Computed values

optB88-vdW//r²SCAN+rVV10 predicts that the reaction C4H9S* → C4H8 + SH* at a full inhibitor layer of butanethiol (bound by BuSH → C4H9S* + ½ H2; 5.7 per nm²) on bare Ir(111) (1.59 nm² cell) (remark: r2SCAN+rVV10 missed its lab check on layers' densities and losses) has an energy change of reaction, with the products still adsorbed of 0.77 eV, a reaction energy including product desorption of 1.42 eV and an energy cost of desorbing the volatile by-product of 0.65 eV.
optB88-vdW//r²SCAN+rVV10 gives the reaction Ru(chd)(CO)2* + H2 → Ru(chd)(CO)(H2)* + CO on TiN(111), with a full layer of O in the places of the next N, and H on one O in three, carrying the product of Ru(chd)(CO)3 → Ru(chd)(CO)2* + CO (0.93 nm² surface unit cell) (remark: not checked against measurements) a reaction energy from the separated reactants to the adsorbed products of 1.21 eV, a reaction energy from the separated reactants to the separated products of 1.53 eV and an energy cost of desorbing the volatile by-product of 0.31 eV.
rev-vdW-DF2//r²SCAN+rVV10 predicts that the reaction [C2H5S]* + Hf(NMe2)4 → NMe2* + [C2H5S]Hf(NMe2)3 (Hf(NMe2)4 = tetrakis(dimethylamido)hafnium) at a full inhibitor layer of diethyl disulfide (bound by Et2S2 → 2 C2H5S*; 2.7 per nm²), less one molecule per cell, on bare W(110) surface (1.48 nm² surface unit cell) (remark: not checked against measurements) has a reaction energy from the separated reactants to the adsorbed products of -0.12 eV and a reaction energy from the separated reactants to the separated products of 1.03 eV.
optB88-vdW//r²SCAN+rVV10 predicts that the reaction O-[C3H9Si]* + Si(OH)(OtBu)3 → O-Si(OtBu)3* + [C3H9Si]OH (Si(OH)(OtBu)3 = tris(tert-butoxy)(hydroxy)silane) at a full inhibitor layer of (dimethylamino)trimethylsilane (bound by SiMe3(NMe2) + H* → SiC3H9* + C2H7N; 0.7 per nm²) on methylated amorphous SiO2 as a model for SiOCH, with 2.8 Si–CH3 nm⁻² and 1.4 OH nm⁻² (1.45 nm² surface unit cell) (remark: not checked against measurements; one patch of a glass that a learned potential made; the slab may have a lower form) has a reaction energy from the separated reactants to the adsorbed products of -1.19 eV and a reaction energy from the separated reactants to the separated products of -0.45 eV.
HSE06-D3(BJ)//r²SCAN+rVV10 predicts that the reaction [C4H9S]* + HfCl4 → Cl* + [C4H9S]HfCl3* at a full inhibitor layer of butanethiol (bound by BuSH + OH* → C4H9S* + H2O; 3.8 per nm²) on monoclinic HfO2(-111) hydroxylated to 2.3 OH/nm² at terminal sites and 2.3 OH/nm² at bridging sites (1.31 nm² surface unit cell) (remark: not checked against measurements) has a reaction energy from the separated reactants to the separated products of 0.59 eV.
optB88-vdW//r²SCAN+rVV10 gives the reaction C5H13O2Si* + H2O → C5H14O3Si + H* at a full inhibitor layer of trimethoxy(propyl)silane (bound by Si(nPr)(OMe)3 → SiC5H13O2* + CH3O*; 1.3 per nm²) on bare TiSi2 (C54) (001) (1.57 nm² surface unit cell) (remark: r2SCAN+rVV10 missed its lab check on layers' densities and losses; other bonds change too; the slab has a lower form) a reaction energy from the separated reactants to the adsorbed products of -0.81 eV, a reaction energy from the separated reactants to the separated products of 0.93 eV and an energy cost of desorbing the volatile by-product of 1.74 eV.
ωB97M-V//r²SCAN+rVV10 predicts that the reaction [C9H21NO3Si]H* + Hf(NMe2)4 → [C9H21NO3Si]Hf(NMe2)3* + HNMe2 (Hf(NMe2)4 = tetrakis(dimethylamido)hafnium) at a full inhibitor layer of (3-aminopropyl)triethoxysilane (bound by APTES → SiC9H22NO3* + H*; 1.7 per nm²) on a-Si3N4 with an areal density of 4.3 per nm² for NH2 and 4.3 per nm² for NH (1.16 nm² surface unit cell) (remark: not checked against measurements; its edge-sharing tetrahedra may be unusually reactive; one patch of a glass that a learned potential made; the reference layer relaxed to a lower form; the slab has a lower form) has a reaction energy from the separated reactants to the adsorbed products of -0.96 eV.
rev-vdW-DF2//r²SCAN+rVV10 gives the reaction MoO2Br2 → MoO2Br* + Br* at a full inhibitor layer of butanethiol (bound by BuSH → C4H9S* + ½ H2; 5.9 per nm²) on bare Mo(110) surface (1.54 nm² surface unit cell) (remark: not checked against measurements; other bonds change too; the inhibitors move aside, over an unknown barrier) a reaction energy from the separated reactants to the adsorbed products of -2.04 eV.
optB88-vdW//r²SCAN+rVV10 gives the reaction C4H10O3P* → C4H10O2P* + O* at a full inhibitor layer of butylphosphonic acid (bound by BuPO3H2 → PC4H10O3* + ½ H2; 5.4 per nm²) on bare Co(0001) surface (1.47 nm² surface unit cell) (remark: r2SCAN+rVV10 missed its lab check on layers' densities and losses; the products may lie far above their lowest places) an energy change of reaction, with the products still adsorbed of 1.49 eV.
rev-vdW-DF2//r²SCAN+rVV10 gives the reaction O-H* + Ru(acac)2(CO)2 → O-Ru(acac)(CO)2* + Hacac (Ru(acac)2(CO)2 = bis(acetylacetonato)dicarbonylruthenium) on a-Al2O3 with a surface OH coverage of 7.2 per nm² (2.22 nm² surface unit cell) (remark: not checked against measurements; one patch of a glass that a learned potential made; the slab has a lower form) a reaction energy from the separated reactants to the adsorbed products of -0.45 eV, a reaction energy from the separated reactants to the separated products of 1.00 eV and an energy cost of desorbing the volatile by-product of 1.45 eV.
rev-vdW-DF2//r²SCAN+rVV10 predicts that the reaction Ru(C6H6)(chd·H)* + H2 → RuH(C6H6)* + chd·H2 on amorphous WO3 with 4.1 OH per nm² (a model of tungsten's native oxide), carrying the product of O-H* + Ru(C6H6)(chd) → O-Ru(C6H6)(chd·H)* (1.46 nm² surface unit cell) (remark: not checked against measurements; one patch of a glass that a learned potential made; other bonds change too; the gaseous product is hardly bound there) has a reaction energy from the separated reactants to the adsorbed products of 0.25 eV.
optB88-vdW//r²SCAN+rVV10 predicts that the reaction [C4H12NSi]* + Ru(tmm)(CO)3 → [C4H12NSi]Ru(tmm)(CO)2* + CO (Ru(tmm)(CO)3 = tricarbonyl(trimethylenemethane)ruthenium) at a full inhibitor layer of bis(dimethylamino)dimethylsilane (bound by SiMe2(NMe2)2 + H* → SiC4H12N* + C2H7N; 2.0 per nm²), less one molecule per cell, on a-MoO3 surface (4.1 OH nm⁻²) representing the native oxide of molybdenum (1.46 nm² surface unit cell) (remark: not checked against measurements; one patch of a glass that a learned potential made) has a reaction energy from the separated reactants to the adsorbed products of 0.22 eV and a reaction energy from the separated reactants to the separated products of 0.49 eV.
rev-vdW-DF2//r²SCAN+rVV10 gives the reaction [C4H9S]* + Hf(NMe2)4 → NMe2* + [C4H9S]Hf(NMe2)3 (Hf(NMe2)4 = tetrakis(dimethylamido)hafnium) at a full inhibitor layer of butanethiol (bound by BuSH → C4H9S* + H*; 2.5 per nm²), less one molecule per cell, on bare TiC(100) (1.21 nm² cell) (remark: not checked against measurements) a reaction energy from the separated reactants to the adsorbed products of -0.63 eV.
HSE06-D3(BJ)//r²SCAN+rVV10 predicts that the reaction Si-H* + MoCl5 → Si-Cl* + MoHCl4 on Si(100)-2×1 fully covered by H–Si–Si–OH dimers with the same orientation along the row (1.18 nm² surface unit cell) (remark: not checked against measurements) has a reaction energy from the separated reactants to the adsorbed products of -1.05 eV, a reaction energy from the separated reactants to the separated products of -0.38 eV and an energy cost of desorbing the volatile by-product of 0.67 eV.
r²SCAN+rVV10 gives the reaction Ru(tmm)(CO)3 → Ru(CO)3* + tmm* (Ru(tmm)(CO)3 = tricarbonyl(trimethylenemethane)ruthenium) on bare Cu(111) surface (0.88 nm² surface unit cell) (remark: not checked against measurements) a reaction energy from the separated reactants to the adsorbed products of -1.66 eV.
r²SCAN+rVV10 gives the reaction HfCp(OMe)3 → Hf(C5H5)(OMe)2* + OMe* (HfCp(OMe)3 = (cyclopentadienyl)trimethoxohafnium) on bare cubic TaN(100), distorted (1.54 nm² surface unit cell) (remark: not checked against measurements; a structure isn't fully relaxed; the ideal slab's distortion is peculiar to this cell) a ΔEr for forming the adsorbed products from the non-interacting reactants, with the surface annealed of -3.70 eV.
rev-vdW-DF2//r²SCAN+rVV10 predicts that the reaction O-H* + Hf(MeCp)2Me(OMe) → O-Hf(MeCp)2Me* + MeOH (Hf(MeCp)2Me(OMe) = methoxo(methyl)bis(methylcyclopentadienyl)hafnium) on OH/4H-SiC(0001) (one OH on every first-layer Si) (0.98 nm² surface unit cell) (remark: not checked against measurements; on the hexagonally stacked one of this polytype's two terraces; the gaseous product is hardly bound there) has a reaction energy from the separated reactants to the adsorbed products of 0.92 eV.
r²SCAN+rVV10 gives the reaction MoCl5 → MoCl4* + Cl* at a full inhibitor layer of (dimethylamino)trimethylsilane (bound by SiMe3(NMe2) → SiC5H14N* + H*; 2.7 per nm²) on bare Si-Co-Si-terminated CoSi2(111) surface (1.10 nm² surface unit cell) (remark: not checked against measurements; includes a rearrangement of the surface; other bonds change too; the inhibitors move aside, over an unknown barrier) a reaction energy from the separated reactants to the adsorbed products of -2.57 eV.
r²SCAN+rVV10 predicts that the reaction Ru(tmm)(CO)3 → C7H5O3Ru* + H* (by C-H scission, and then H2O leaves to the gas; Ru(tmm)(CO)3 = tricarbonyl(trimethylenemethane)ruthenium) at a full inhibitor layer of 3-hexyne (bound by hexyne + H* → C6H11*; 2.8 per nm²) on wurtzite CoO(0001) with 5.7 bridging OH per nm² (a model of cobalt's native oxide) (1.40 nm² cell) (remark: not checked against measurements) has a reaction energy from the separated reactants to the adsorbed products of 2.12 eV and a reaction energy from the separated reactants to the separated products of 3.44 eV.
r²SCAN+rVV10 gives the reaction Ru(acac)2(CO)2 → C12H13O6Ru* + H* (by C-H scission; Ru(acac)2(CO)2 = bis(acetylacetonato)dicarbonylruthenium) on bare Pt(111) surface (1.67 nm² surface unit cell) (remark: not checked against measurements) a reaction energy from the separated reactants to the adsorbed products of -3.40 eV.
r²SCAN+rVV10 predicts that the reaction MoF6 → MoF4* + F* + F* (in which further bonds part too) on bare Ta(110) surface (1.23 nm² surface unit cell) (remark: not checked against measurements; other bonds change too) has a reaction energy from the separated reactants to the adsorbed products of -8.30 eV.
optB88-vdW//r²SCAN+rVV10 predicts that the reaction RuO4 → RuO3* + O* at a full inhibitor layer of butanoic acid (bound by nPrCOOH → C4H7O2* + ½ H2; 6.3 per nm²), less one molecule per cell, on bare Ru(0001) surface (1.57 nm² surface unit cell) (remark: not checked against measurements; the inhibitors move aside, over an unknown barrier) has a reaction energy from the separated reactants to the adsorbed products of -4.41 eV.